Computed values

Q: What does r²SCAN give for Fe3B2 (P4/mbm)?
A: The magnetic moment per atom is 1.44 Bohr magnetons per atom.

Q: What does r²SCAN give for Hf₂Si (I4/mcm)?
A: The avg. imaginary dielectric constant from band-to-band transitions (800–2500 nm) is 26.3, the spectrally averaged (700–1350 nm) volume-normalised absorption of a small nanosphere in water is 5.2 μm² per μm³ and the spectrally averaged (400–700 nm) volume-normalised absorption of a small nanosphere in water is 13.2 μm² per μm³.

Task: estimate the r2SCAN+rVV10 result for Au₃HgI₃ (C2/m).
Answer: E_form 0.03 eV atom⁻¹

Q: What does HSE give for gamma-LiBO₂ (remark: without LO-TO splitting)?
A: The maximum zone-center phonon frequency (no LO-TO splitting) is 990 1/cm.

Task: estimate the strained cells' levels (r2SCAN, without spin-orbit coupling) result for α-GeS.
Answer: conduction-band deformation potential 5.0 eV

Task: estimate the phonons alone in r2SCAN, at 300 K result for CoNdSi₃ (I4mm).
Answer: electron λ_mfp (300 K, r2SCAN) 7.8 nm

Q: What does G0W0@r2SCAN give for Mg2Pd3Au (P4/mmm)?
A: The G0W0 quasiparticle lifetime of electrons 2 eV above the Fermi level is 8.5 fs, the G₀W₀ IMFP for 2 eV electrons is 9.9 nm, the G₀W₀ IMFP for 5 eV electrons is 1.9 nm, the quasihole lifetime at 2 eV from one-shot GW is 11.3 fs and the hot-hole inelastic mean free path λ_h at 2 eV from one-shot GW is 2.0 nm.

Task: estimate the r²SCAN result for VZnBiO₅ (P2₁/c).
Answer: E_form -1.99 eV atom⁻¹